Sb substituting for Si at the Σ5 (310)[001] symmetric tilt grain boundary in fluorite NiSi2, one solute atom per 0.92 nm² by DFT-PBEsol (remark: not checked against measurements; the fracture surfaces are metastable; the cut leaves faces that lie above the crystal's plain ones) -> Rice-Wang embrittlement energy per solute atom, signed negative for embrittlers and positive for cohesion enhancers, solute at its lowest-energy site on either fracture surface -1.71 eV
gas-phase oxidative addition Ir(MeCp) + CH3CH2I → Ir(C2H5)(MeCp)I by PBE0-D3(BJ)//ωB97X-D3(BJ) (remark: the same calculation in ωB97M-V missed its lab check on transition metals' reaction enthalpies; strong spin-orbit coupling is left out) -> H(products) − H(reactants) at 298 K -387.9 kJ mol⁻¹
adsorbed atomic fluorine on (0001)-oriented Co bearing a complete hydrogen adlayer in fcc hollows, 1.19 adsorbates per nm² by RPBE (remark: not checked against measurements; at best metastable, as a reacted form is lower in r2SCAN+rVV10) -> adsorbate binding energy Eb (more negative = stronger binding) -2.78 eV, adsorption energy E_ads, with ½ E(F2) as the adsorbate reference -1.79 eV
Ru(0001) slab with an ordered (2×2) overlayer of O adatoms in threefold hcp positions (¼ monolayer), Si atom (in C2H6ClSi; bonded to 2 C and Cl, and to O of the surface) of reacted SiMe2Cl2 (split into C2H6ClSi (on O and Ru) and Cl (on Ru)), adsorbate coverage of 0.99 per nm² by r2SCAN ΔSCF on r2SCAN+rVV10 geometries (remark: its lab check passed, but had no case like this; other products may be lower) -> Si 2p3/2 core-level binding energy relative to EF (calibrated against one experimental peak) 101.34 eV
the gas-phase dissociative ionization e⁻ + c-C5F8 → C5F7⁺ (SMILES F[C]1C(F)=C(F)C(F)(F)C1(F)F) + F + 2 e⁻, parent molecule: octafluorocyclopentene by B2GP-PLYP-D3(BJ)//ωB97X-D3(BJ) (remark: this method's mean absolute error is over its lab check's limit) -> thermodynamic threshold (T = 0 K) 13.05 eV
reaction Rh(EtCp)(cod)* → Rh(cod)* + (EtCp)* on Rh(211), cod: 1,5-cyclooctadiene by RPBE//rev-vdW-DF2 (remark: the barrier may be far too high, as the path may not begin at the reactant's lowest pose; the reactant is unbound in this method, so this means little) -> activation barrier relative to the adsorbed reactant 0.39 eV
gas-phase dissociative ionization e⁻ + SiH(OMe)3 → SiH(OMe)2 + OCH3⁺ (rearranged) + 2 e⁻ by r2SCAN-D4//ωB97X-D3(BJ) (remark: not checked against measurements) -> thermodynamic threshold (T = 0 K) 12.30 eV
amorphous In-Ga-Zn oxide (In:Ga:Zn = 2:2:1), O atom (bonded to 1 In, 1 Ga and 2 Zn at 1.88 to 2.25 Å), defect-free, quenched sample 2 by DFT-r2SCAN (remark: such values missed their lab check; a learned potential made the glass) -> ¹⁷O quadrupole coupling constant (C_Q) -1.93 MHz, quadrupolar asymmetry 0.62
bare CoSi2(111), ending in a Si-Co-Si trilayer, N atom (bonded to N, and to Si and Co of the surface) of intact adsorbed N2O, coverage 0.91 per nm² by r2SCAN ΔSCF on r2SCAN+rVV10 geometries (remark: its lab check passed, but had no case like this; at best metastable, as a reacted form is lower) -> N 1s core-level binding energy relative to EF (calibrated against one experimental peak) 398.54 eV
reaction [Si(OH)4] + C2H4O2 ⇌ [Si(C2H3O2)(OH)3] + H2O in aqueous solution, ligand, in any protonation state: acetate by PBE0-D3(BJ)/SMD//B3LYP-D4 with no outer waters (remark: not checked against measurements, and ωB97M-V/SMD's mean absolute error on binding constants is 8.1 log units) -> log_10 K (25 °C) -3.6
isolated neutral Cl–Se atom pair, most stable electronic state found, E = 0 for the dissociated atoms by scalar-relativistic LDA (remark: not checked against measurements) -> interaction potential at an internuclear distance of 0.5 Å 1131.1 eV, interaction potential at an internuclear distance of 0.6 Å 621.2 eV, interaction potential at an internuclear distance of 0.7 Å 369.4 eV, interaction potential at an internuclear distance of 0.8 Å 235.0 eV, interaction potential at an internuclear distance of 0.9 Å 154.2 eV, interaction potential at an internuclear distance of 1 Å 101.3 eV
hexagonal CdS (cadmium(II) sulfide) (#186), slip by 1/3[-12-10] on the (10-10) plane, slip between atomic layers 2.42 Å apart, 3% tension along the plane normal, energies as enthalpies at fixed normal stress by LDA on r2SCAN geometries (remark: not checked against measurements) -> unstable SFE with out-of-plane relaxation only 597 mJ/m²
aluminum vacancy on the aluminum-terminated (11-1) face of CuAl (C2/m), surface atoms shifted to the lowest-energy configuration found at the cut's own periodicity, cell setting with β = 125° by DFT-PBEsol (remark: not checked against measurements; this form of the face wouldn't be stable in equilibrium) -> effective formation energy (stoichiometric bulk reference, 300 °C) 0.22 eV
hydroxylated monoclinic ZrO2(-111) (4.5 bridging OH per nm²) with adsorbed HCHO, associative (non-dissociative) adsorption at 0.75 nm⁻² by r2SCAN+rVV10 (remark: a bond of the surface opens) -> surface deformation energy 1.65 eV, adsorbate preparation energy 1.47 eV, adsorbate-surface interaction energy E_int at the adsorbed geometry -4.66 eV, non-local van der Waals contribution to the adsorption energy -0.16 eV, ΔE_ZPE on adsorption 0.18 eV, maximum harmonic frequency of the adsorbate 3031 cm-1
HfCp(NMe2)3 adsorbed on α-quartz SiO2(0001) with 9.7 geminal silanols per nm², coverage 0.70 per nm², reacted: HfC11H25N3 (with H2 from the surface, on O) by rev-vdW-DF2//r2SCAN+rVV10 (remark: the same calculation in r2SCAN+rVV10 missed its lab check; other products may be lower) -> energy of reactive adsorption from the gas phase, negative for exothermic adsorption -1.80 eV
reaction SiO* → O* + Si* on Mo/Si-terminated tetragonal MoSi2(110) by harmonic transition-state theory on rev-vdW-DF2 (remark: this method missed its lab check on barriers) -> log10 of the forward rate constant in s⁻¹ at 200 °C 9.8, log10 of the forward rate constant in s⁻¹ at 300 °C 10.4, log10 of the forward rate constant in s⁻¹ at 400 °C 10.7, log10 of the reverse rate constant in s⁻¹ at 300 °C, per site at unit coverages 6.1, common logarithm of the reaction probability per molecule striking the surface from the gas at 300 °C 0.0
isolated neutral Ge–Rh atom pair, most stable electronic state found by scalar-relativistic r2SCAN -> E_HOMO at R = 1.3 Å -3.84 eV, E_HOMO at R = 1.4 Å -3.98 eV, E_HOMO at R = 1.5 Å -4.11 eV, E_HOMO at R = 1.6 Å -4.22 eV, E_HOMO at R = 1.8 Å -4.39 eV, E_HOMO at R = 2 Å -4.35 eV
β-gallia (#12), niobium substitutional on gallium (NbGa), defect with net charge +2 on a six-coordinate (octahedral) Ga site by DFT-PBEsol -> Nb–O distance to the 2 nearest O neighbors 1.90 angstrom, force constant k of the Nb–O stretch (2 nearest O atoms) 15.3 eV/Å², 3rd shortest Nb–O interatomic distance 1.96 angstrom, k_stretch(Nb–O) for the 3rd nearest O 10.3 eV/Å², Nb–O distance (4th nearest O atom) 2.02 angstrom, k_stretch(Nb–O) for the 4th nearest O 6.7 eV/Å²
the reaction MoO2(acac)2(g) + 11 H2O2(g) → Mo(s) + 10 CO(g) + 18 H2O(g), acac: acetylacetonate by optB88-vdW//rev-vdW-DF2 (remark: this method missed its lab check, putting depositions too far uphill) -> reaction energy from total electronic energies -20.66 eV, Gibbs free energy change at 200 °C for gaseous reactants and products each at 1 bar -33.13 eV, Gibbs free energy change at 300 °C for gaseous reactants and products each at 1 bar -35.52 eV, Gibbs free energy change at 400 °C for gaseous reactants and products each at 1 bar -37.86 eV
gaseous SiCl2(OH), name: dichloro(hydroxo)silicon by CCSD(T)//ωB97X-D3(BJ) (remark: not checked against measurements) -> IE_v 8.86 eV, adiabatic IE 7.48 eV, vertical electron affinity 1.47 eV, adiabatic electron affinity 2.57 eV, vertical detachment energy of the anion 3.63 eV
Zn0.67Mg0.33O (wurtzite), Ce content 4.17% of cation sites, compensating cation vacancies 4.17% of cation sites, cell and ions relaxed to zero stress, single Zn28Mg16Ce2O48 SQS cell by DFT (LDA) (remark: not checked against measurements) -> electromechanical coupling coefficient k_t² 8.8 %
bare hexagonal La2O3(0001), reaction SiMe3(NMe2) → SiMe3* + NMe2* (dissociative adsorption), in-plane supercell area 1.20 nm² by r2SCAN+rVV10 -> Si-O internuclear distance across the new bond in the optimized product structure 1.66 angstrom, N-La internuclear distance across the new bond in the optimized product structure 2.54 angstrom
Si(Hf) substitutional point defect at the 180° domain wall with (010) wall plane in FE orthorhombic Pca2_1 HfO2, tetragonal order parameter of equal sign on both sides, polar layers in registry, charge q = 0, defect at (0, 0, 0) referred to the nonpolar parent cell, 53 Å² of wall per defect by r2SCAN on r2SCAN+rVV10 geometries (remark: not checked against measurements) -> abs(E_domain 1 − E_domain 2) of the defect 0.000 eV
product complex (PC) for SiCl(CH3)3 + N2H4 → Si(CH3)3(NHNH2) + HCl (protolysis, gas phase), multiplicity: singlet by r2SCAN-D4//ωB97X-D3(BJ) (remark: not checked against measurements) -> 298 K enthalpy referenced to the isolated reactants 6.9 kJ mol⁻¹